Computed values

* double perovskite barium manganese tungstate: PBEsol net spin moment 0.5 μB per atom
* monoclinic CuMgO2 (space group Cm, monoclinic): PBEsol net spin moment 0.0 μB per atom
* cubic manganese monoselenide (space group Fm-3m, cubic): LDA net spin moment 2.0 μB per atom
* trigonal Co3Cu2 (space group P3m1, trigonal), +2% biaxial strain in the (0001) plane, other dimensions held: PBEsol net spin moment 1.0 μB per atom
* monoclinic CoCr2O6Tl (space group C2/m, monoclinic): PBE+U net spin moment 0.0 μB per atom
* monoclinic BaO9SrV3 (space group Cc, monoclinic): r2SCAN net spin moment 0.1 μB per atom
* Co2Cu3Al3 (space group P-6m2), on the lattice of Ir2Cu3Al3: PBEsol net spin moment 0.0 μB per atom
* rhombohedral AgLiNi3O8Sb (space group R3m, rhombohedral): r2SCAN net spin moment 0.2 μB per atom